Compound & Symmetry & Case & Method & Remark & Result \\
\hline
AgTa₂Sb₃ & P4̄m2 & neutral Sb vacancy (VSb) (8-fold site), 24-atom supercell & DFT (PBEsol) & - & density of states within about 0.4 eV of the Fermi level 0.654 states/eV per atom \\
MnFeCo3Ni3 & P-4m2 & Cu substituting for Co (next to 4 Co, 4 Fe and 4 Ni), 16.7% Cu & WC & - & density of states within about 0.4 eV of the Fermi level 1.107 states/eV per atom; spin polarisation near the Fermi level -9.36 %; net spin moment of the cell 21.42 μB; largest spin moment on one atom 2.824 μB \\
SrCu₂O₃ & Pmmn & N-on-O substitution (NO) (6-fold site), 8.33% N substitution & DFT (PBEsol) & - & density of states within about 0.4 eV of the Fermi level 0.353 states/eV per atom \\
HfZr4C2N3 & Cm & Cl substituting for C (next to 3 Hf and 3 Zr), 1 in 6 & PBE+rVV10L & - & density of states within about 0.4 eV of the Fermi level 0.284 states/eV per atom \\
PdNiGe & P4/nmm & Fe-on-Pd substitution (FePd), 12.5% Fe substitution & DFT (PBE) & - & density of states within about 0.4 eV of the Fermi level 0.318 states/eV per atom; spin polarisation near the Fermi level -30.02 %; net spin moment of the cell 1.337 μB; largest spin moment on one atom 1.929 μB \\
ZrN & P3̄m1 & - & DFT (PBEsol) & - & density of states within about 0.4 eV of the Fermi level 0.360 states/eV per atom \\
HfZrN2 & Pm & neutral N vacancy (site 1 of 6), 24-atom cell & DFT (PBEsol) & - & density of states within about 0.4 eV of the Fermi level 0.315 states/eV per atom \\
NiAs-type CrTe & P63/mmc & (11-20) surface, 8.1 Å film & DFT (PBE) & - & density of states within about 0.4 eV of the Fermi level 0.495 states/eV per atom; spin polarisation near the Fermi level 61.23 %; largest spin moment on one atom 4.399 μB \\
Ge₃C & P3m1 & Bi-on-Ge substitution (BiGe) (site 6 of 6), 1-in-24 replacement & r2SCAN meta-GGA & - & density of states within about 0.4 eV of the Fermi level 0.208 states/eV per atom \\
PtNiGeSi & Pmn21 & - & RPBE & - & density of states within about 0.4 eV of the Fermi level 0.296 states/eV per atom \\
SiSn & R3m & neutral Sn vacancy (next to 1 Si and 3 Sn), 32-atom cell & PW91 & - & density of states within about 0.4 eV of the Fermi level 0.253 states/eV per atom \\
HfZr₂TiSi₄ & Pm & - & r2SCAN meta-GGA & - & density of states within about 0.4 eV of the Fermi level 0.308 states/eV per atom \\
Nb2MoSi6 & C222 & neutral Mo vacancy, 36-atom cell & DFT (PBEsol) & - & density of states within about 0.4 eV of the Fermi level 0.334 states/eV per atom \\
Ru2Al3 & I4/mmm & Ga substituting for Al (next to 9 Al and 5 Ru), 6.67% Ga & PW91 & - & density of states within about 0.4 eV of the Fermi level 0.331 states/eV per atom \\
YCo₄B & P6/mmm & Hf-on-Y substitution (HfY) (20-fold site), 1-in-6 replacement & r2SCAN meta-GGA & - & density of states within about 0.4 eV of the Fermi level 0.794 states/eV per atom; spin polarisation near the Fermi level -55.91 %; largest spin moment on one atom 1.762 μB \\
Pd₂In₂Bi & P3m1 & Pb-on-In substitution (PbIn) (site 4 of 4), 25% Pb substitution & r2SCAN meta-GGA & - & density of states within about 0.4 eV of the Fermi level 0.423 states/eV per atom \\
Ti5Al2C3 & R-3m & Hf substituting for Ti (site 1 of 3), 1 in 20 & r2SCAN meta-GGA & - & density of states within about 0.4 eV of the Fermi level 0.308 states/eV per atom \\
Zr₂TiPtSi₄ & Pm & As-on-Si substitution (AsSi) (site 2 of 4), ε_biaxial = -2%, strain plane (001) in the ordered-cell basis, As doping level 25% & r2SCAN meta-GGA & doubtful: the average over energy may be far from the value at the Fermi level itself, and can even change the other way & density of states within about 0.4 eV of the Fermi level 0.476 states/eV per atom \\
double perovskite Ba₂MnMoO₆ & - & - & r2SCAN meta-GGA & doubtful & density of states within about 0.4 eV of the Fermi level 0.103 states/eV per atom \\
Ta₂NbWO₈ & Imm2 & - & r2SCAN meta-GGA & - & density of states within about 0.4 eV of the Fermi level 0.369 states/eV per atom \\
Co2PtNi3Si6 & Pm & - & DFT (PBE) & - & density of states within about 0.4 eV of the Fermi level 0.283 states/eV per atom \\
CoNi₄Al₂Si₃ & Amm2 & - & DFT-LDA & - & density of states within about 0.4 eV of the Fermi level 0.382 states/eV per atom \\
MgCo₆Ge₆ & P6/mmm & - & DFT-LDA & - & density of states within about 0.4 eV of the Fermi level 0.578 states/eV per atom \\
HfTiSi₄ & P2/c & neutral Ti vacancy (VTi), 24-atom supercell & DFT (PBE) & - & density of states within about 0.4 eV of the Fermi level 0.431 states/eV per atom \\